DFT results

Formula & Symmetry & System & Method & Remark & Result \\
\hline
Mg2YBiO6 & R3 & - & DFT (PBEsol) & - & incompressibility 127 GPa \\
cubic PtCa4 & Pm-3m, #221 & - & HSE06 hybrid DFT & - & atomic volume 37.0 Å3/atom \\
trigonal ordered PtSe1.5Te0.5 & P3m1, #156 & +2% [1-100] uniaxial strain & HSE06+D3(BJ) & - & atomic volume 20.0 Å3/atom \\
tetragonal Pb2SnCGe2 & I-4m2, #119 & - & r2SCAN meta-GGA & - & enthalpy of formation 0.66 eV per atom \\
trigonal Al5InAsSb5 & P3m1, #156 & - & HSE06 hybrid DFT & - & calculated band gap Eg 1.16 eV \\
trigonal SnCaF6 & P312, #149 & - & DFT (PBEsol) & - & atomic volume 15.4 Å3/atom \\
rhombohedral ZnNi3CuHf & R3m, #160 & - & PET-OMat-S (machine-learned potential) & without LO-TO splitting & highest phonon wavenumber at q = 0 (without LO–TO splitting) 380 cm-1 \\
trigonal VHf2S3Se3 & P3m1, #156 & with the lattice vectors of Hf2SnS3Se3 & PBEsol+DMFT & - & largest persistent d-electron local moment in the paramagnet 1.544 μ_B; maximum equal-time d-shell moment 2.192 μ_B; quasiparticle mass enhancement 1/Z 2.590 \\